First-principles data

Within PET-OMat-S (machine-learned potential), InAlAsBi (space group Pmm2, #25) is found to have a K0 of 43 GPa.

Within AM05, Co2TiRuSi8 (space group Pmm2) is found to have a density of electronic states g(E) within roughly 0.4 eV on either side of the Fermi level of 0.310 states/eV per atom.